Simulation summary

According to PBEsol, Ti2Ga2C in P63/mmc has a formation energy per atom of -0.63 eV/atom.